CoPd (space group C2/m) by GGA-PBEsol -> magnetic moment 1.11 μB per atom [measured: CoPd (Fm-3m): saturation moment per atom 1.16 μB (extrapolated to 0 K and infinite field, magnetic induction)]
L10 CoNi (space group P4/mmm), (110) slab, 8.6 Å slab by DFT-LDA -> magnetic moment 1.19 μB per atom